Computed values

| Crystal | Space group | Case | Functional | Result |
|---|---|---|---|---|
| Y2GaAl4Si | Amm2 | +0.75% biaxial strain in the (001) plane | PBEsol | DOS within ~0.2 eV of EF 0.245 states/eV per atom; energy relative to the unstrained structure 0.532 meV/atom; average in-plane stress (tensile positive) 0.622 GPa |
| tetragonal CsRbZn2Bi2 | P4mm, No. 99 | - | PBEsol | DOS within ~0.2 eV of EF 0.135 states/eV per atom; Voigt–Reuss–Hill shear modulus 9.84 GPa; VRH-averaged elastic modulus E 24.78 GPa; elastic stiffness constant C11 38.49 GPa; elastic stiffness constant C12 10.19 GPa; elastic stiffness constant C13 10.87 GPa |